Calculated properties

r2SCAN+D3(BJ)-ATM gives the (110) face of tetragonal Pd$_{3}$NbMg$_{2}$ [P4/mmm, #123] (6.2-Å-thick slab) a density of states within about 0.2 eV of the Fermi level of 0.533 states/eV per atom.
DFT-r2SCAN gives the (001) face of monoclinic Al$_{3}$Y$_{2}$Si$_{2}$ [C2/m, #12] (6.4-Å-thick slab) a density of states within about 0.2 eV of the Fermi level of 0.283 states/eV per atom.
HSEsol gives the (010) surface of Sc3In2Se6 [C2/m] (17.3 Å film) a density of states within about 0.2 eV of the Fermi level of 0.233 states/eV per atom.
DFT (LDA) predicts that the (10-11) face of hexagonal Ti (titanium) [P6/mmm, #191] (20.5-Å-thick slab) has a density of states within about 0.2 eV of the Fermi level of 1.262 states/eV per atom.
DFT-r2SCAN gives the (001) surface of Au4Cu [I4/mmm] (9.7 Å film) a density of states within about 0.2 eV of the Fermi level of 0.264 states/eV per atom.
TM gives a (100)-oriented slab of Ni$_{3}$Ru$_{4}$ (≈8-Å-thick layer, film plane {221} in the underlying cubic frame, outermost Ru exchanged for Fe) a density of states within about 0.2 eV of the Fermi level of 1.250 states/eV per atom, a spin polarisation near the Fermi level of -9.06 % and a largest spin moment on one atom of 2.933 μB.
GAM gives the (010) face of monoclinic Ni$_{2}$WTiSi$_{2}$ [P2$_{1}$/m, #11] (7.2-Å-thick slab) a density of states within about 0.2 eV of the Fermi level of 0.881 states/eV per atom.
DFT (LDA) predicts that V4NiGa [Cmmm] has a density of states within about 0.2 eV of the Fermi level of 0.746 states/eV per atom.
DFT (LDA) gives the (001) face of tetragonal Ir$_{2}$MgO$_{6}$ [P4$_{2}$/mnm, #136] (4.6-Å-thick slab) a density of states within about 0.2 eV of the Fermi level of 1.273 states/eV per atom.
DFT-r2SCAN predicts that the (11-20) face of trigonal NbTaHf [P3m1, #156] (4.7-Å-thick slab) has a density of states within about 0.2 eV of the Fermi level of 1.242 states/eV per atom.
r2SCAN+rVV10 gives a sheet of TaSn2PtSe8 [Pm] (2 layers) a density of states within about 0.2 eV of the Fermi level of 0.229 states/eV per atom.
DFT-r2SCAN predicts that the (110) face of orthorhombic GaIrGe$_{2}$ [Cmcm, #63] (10.7-Å-thick slab) has a density of states within about 0.2 eV of the Fermi level of 0.251 states/eV per atom.